Computed values

compound & system & method & remark & H − H(separated reactants) at 298 K [kJ mol⁻¹] \\
\hline
intermediate (IM) formed from MoO₂I₂ and SiCl₂ en route to the insertion product MoO₂(SiCl₂I)I in the gas phase & on the singlet surface, new bonds made with the old ones still present & PBE0-D3(BJ)//ωB97X-D3(BJ) & not checked against measurements & -108.2 \\
Rh(CH₂CHCH₂)(CO)···Si₂H₆ precursor complex on the gas-phase oxidative-addition pathway to Rh(CH₂CHCH₂)(SiH₃)₂(CO) & singlet state & ωB97M-V//ωB97X-D3(BJ) & not checked against measurements & -142.4 \\
reactant complex of the gas-phase oxidative addition Rh(acac)(CO) + SiH2Cl2 → Rh(SiH2Cl)(acac)Cl(CO) & singlet; acac: acetylacetonate & PBE0-D3(BJ)//ωB97X-D3(BJ) & not checked against measurements & -85.5 \\
reactant complex of the gas-phase ligand exchange Pt(CH3)3Cp + AlH3 → PtH(CH3)2Cp + AlH2(CH3) & singlet state & PW6B95-D3(BJ)//ωB97X-D3(BJ) & not checked against measurements; a run didn't converge & -73.5 \\
Ta(C₂H₅)Cl₄···Zn(C₂H₅)Cl product complex formed by gas-phase ligand exchange between TaCl₅ and Zn(C₂H₅)₂ & singlet state & PBE0-D3(BJ)//ωB97X-D3(BJ) & not checked against measurements & -101.0 \\
reactant complex of the gas-phase abstraction Cu(acac)2 + CH3 → Cu(CH3C(O)CHC(CH2)O)(acac) + CH4 & triplet; acac: acetylacetonate & ωB97M-V//ωB97X-D3(BJ) & not checked against measurements & -16.2 \\
reactant complex of the gas-phase abstraction Ru(C2H5)Cp(CO)2 + CH3 → Ru(CH3CH)Cp(CO)2 + CH4 & multiplicity: doublet & ωB97M-V//ωB97X-D3(BJ) & not checked against measurements & -2.1 \\
the reactant complex of the gas-phase protolysis MoH2Cp2 + CH3OH → MoH2(CH3O)Cp + CpH & singlet & PBE0-D3(BJ)//ωB97X-D3(BJ) & not checked against measurements & -29.8 \\